Simulation summary

r2SCAN+rVV10 run on Fm-3m SrO(100) on F-43m InP(100) finished: W_sep = 0.826 J m-2, closest atomic contact across the interface = 2.17 Å, interface dipole potential step ΔV = -2.26 eV
r2SCAN+rVV10 with HSE06 band edges run on Mn5Si3-type Y₅Si₃(0001) deposited on trigonal La₂O₂S(0001) (remark: this method failed a lab check: a barrier's change between two metals on one substrate) finished: Φ_Bn = 0.715 eV, Φ_Bp = 3.37 eV
r2SCAN+rVV10 with HSE06 band edges run on monolayer SnSe supported on Al(110) (remark: the sheet didn't stay whole; this method failed a lab check: a barrier's change between two contacts, against spectra) finished: Φ_Bn = 0.572 eV, Φ_Bp = 0.973 eV
r2SCAN+rVV10 run on cubic TmMg(100)/orthorhombic AlGaN₂(100) [wurtzite (11-20)] junction finished: closest atomic contact across the interface = 2.11 Å, interface dipole potential step ΔV = -1.54 eV
r2SCAN+rVV10 run on Pm-3m Ca3PN(110) on I4/mmm Ca4P2O(001) finished: W_sep = 1.13 J m-2, closest atomic contact across the interface = 2.41 Å, interface dipole potential step ΔV = -1.24 eV
DFT (r2SCAN) run on Ru₃Ti on amorphous ZrO₂ (remark: a learned potential made the glass; this method failed a lab check: effective work function on HfO₂) finished: metal gate effective work function = 4.28 eV
r2SCAN+rVV10 with HSE06 band edges run on hexagonal K₃Bi(101̄0) grown on tetragonal Cu₂HgSiTe₄(103) finished: band offset VBM(K₃Bi) − VBM(Cu₂HgSiTe₄) = 0.780 eV, band offset CBM(K₃Bi) − CBM(Cu₂HgSiTe₄) = 0.256 eV
r2SCAN+rVV10 with HSE06 band edges run on cubic Ar(111) grown on anti-Ruddlesden-Popper Ca₄P₂O(001) finished: band offset VBM(Ar) − VBM(Ca₄P₂O) = -7.29 eV, band offset CBM(Ar) − CBM(Ca₄P₂O) = 1.08 eV
HSE06 + SOC run on In₀.₂₅Ga₀.₇₅As₀.₆₈₇₅Sb₀.₃₁₂₅/AlAs₀.₁₂₅Sb₀.₈₇₅, (001) orientation, at the in-plane lattice constant of InP finished: band offset CBM(AlAs₀.₁₂₅Sb₀.₈₇₅) − CBM(In₀.₂₅Ga₀.₇₅As₀.₆₈₇₅Sb₀.₃₁₂₅) = 0.628 eV, band offset VBM(In₀.₂₅Ga₀.₇₅As₀.₆₈₇₅Sb₀.₃₁₂₅) − VBM(AlAs₀.₁₂₅Sb₀.₈₇₅) = -0.000997 eV, calculated band gap of In₀.₂₅Ga₀.₇₅As₀.₆₈₇₅Sb₀.₃₁₂₅ = 0.550 eV, calculated band gap of AlAs₀.₁₂₅Sb₀.₈₇₅ = 1.18 eV
r2SCAN+rVV10 run on hexagonal ZnO(0001)A/cubic BAs(111)B junction finished: W_sep = 3.50 J m-2, closest atomic contact across the interface = 1.40 Å, interface dipole potential step ΔV = -1.07 eV
r2SCAN+rVV10 run on tetragonal BiOCl(001)/cubic GaAs(100) junction, fit 2 finished: W_sep = 0.507 J m-2, closest atomic contact across the interface = 2.77 Å, interface dipole potential step ΔV = -0.0202 eV
r2SCAN+rVV10 run on Al₂O₃(011̄2) (corundum structure) covered by Re(0001) (remark: this method failed a lab check: a work of adhesion's change between two substrates) finished: W_sep = 1.63 J m-2, effective work of adhesion min(W_sep, 2γ_metal) = 1.63 J m-2, θ_c = 119 °
r2SCAN+rVV10 with HSE06 band edges run on hexagonal Ti₅Si₃(101̄0) deposited on cubic In₂O₃(110) (remark: this method failed a lab check: a barrier's change between two metals on one substrate) finished: Φ_Bn = -0.538 eV, Φ_Bp = 3.14 eV
r2SCAN+rVV10 run on trirutile ZnSb₂O₆(100)/β-TeO₃(101̄1) junction finished: W_sep = 2.11 J m-2, closest atomic contact across the interface = 1.90 Å, interface dipole potential step ΔV = -1.27 eV
r2SCAN+rVV10 run on WC-type ZrTe(101̄0)/cubic NaBr(100) junction (remark: this method failed a lab check: work of separation) finished: W_sep = 0.212 J m-2
r2SCAN+rVV10 with HSE06 band edges run on P2/c YTaO4(001) on 4H SiC(11-20) finished: band offset VBM(YTaO₄) − VBM(SiC) = -2.80 eV, band offset CBM(YTaO₄) − CBM(SiC) = -0.309 eV
r2SCAN+rVV10 run on cubic InP(110)/cubic CdSe(110) junction finished: W_sep = 1.25 J m-2, closest atomic contact across the interface = 2.53 Å, interface dipole potential step ΔV = -0.115 eV
r2SCAN+rVV10 run on tetragonal YSi₂(001)/TiO₂(112) [I4₁/amd] junction finished: closest atomic contact across the interface = 1.70 Å, interface dipole potential step ΔV = -0.771 eV
r2SCAN+rVV10 with HSE06 band edges run on Pb-ended PbTiO₃(100) (tetragonal perovskite structure) covered by Rh(001) finished: Φ_Bn = 1.45 eV
r2SCAN+rVV10 run on trigonal PtSe₂(0001)/trigonal MgBr₂(0001) junction, fit 2 (remark: this method failed a lab check: work of separation) finished: W_sep = 0.203 J m-2
r2SCAN+rVV10 run on orthorhombic Ge₂ON₂(110)/trigonal SiO₂(101̄0) junction finished: closest atomic contact across the interface = 1.75 Å
r2SCAN+rVV10 run on orthorhombic Zn₂SnO₄(001) [spinel (100)]/β-SiB₃(100) junction, fit 3 finished: W_sep = 4.61 J m-2, closest atomic contact across the interface = 1.47 Å, interface dipole potential step ΔV = -1.38 eV
r2SCAN+rVV10 run on cubic SrF₂(110)/orthorhombic SrHfO₃(001) junction finished: W_sep = 0.969 J m-2, closest atomic contact across the interface = 2.24 Å, interface dipole potential step ΔV = -3.28 eV
r2SCAN+rVV10 run on rhombohedral RbTmO₂(101̄4)/orthorhombic InGaN₂(010) [wurtzite (10-10)] junction finished: W_sep = 1.03 J m-2, closest atomic contact across the interface = 2.19 Å, interface dipole potential step ΔV = -3.01 eV
r2SCAN+rVV10 with HSE06 band edges run on P42/mnm MgF2(101) on Pnma AlO2H(100) finished: band offset VBM(MgF₂) − VBM(AlO₂H) = -2.96 eV, band offset CBM(MgF₂) − CBM(AlO₂H) = -1.18 eV
r2SCAN+rVV10 with HSE06 band edges run on hexagonal MgB₂(101̄1) deposited on cubic ZnS(110) (remark: this method failed a lab check: a barrier's change between two metals on one substrate) finished: Φ_Bn = 1.35 eV, Φ_Bp = 2.05 eV
r2SCAN+rVV10 with HSE06 band edges run on hexagonal LaZn₅(101̄0) deposited on tetragonal Ga₂AsP(001) [zincblende (100)] (remark: this method failed a lab check: a barrier's change between two metals on one substrate) finished: Φ_Bn = 1.15 eV, Φ_Bp = 0.607 eV
DFT (r2SCAN) run on V₄N (space group P3₁21) finished: bulk elastic modulus = 227 GPa
DFT (r2SCAN) run on rubidium-intercalated graphite (RbC₈) finished: shear modulus = 73 GPa, Young's modulus = 178 GPa
r2SCAN+rVV10 with HSE06 band edges run on cubic AlP(110) grown on α-Mg₃Sb₂(0001) finished: band offset VBM(AlP) − VBM(Mg₃Sb₂) = -1.20 eV, band offset CBM(AlP) − CBM(Mg₃Sb₂) = 0.549 eV
r2SCAN+rVV10 run on CuSn2As3 (space group Cc) finished: shear modulus = 33 GPa, Young's modulus = 84 GPa
HSE06 with r2SCAN's spin-orbit shift run on GeSe/WSi₂N₄ bilayer finished: calculated band gap of WSi₂N₄ = 2.73 eV, calculated band gap of GeSe = 1.82 eV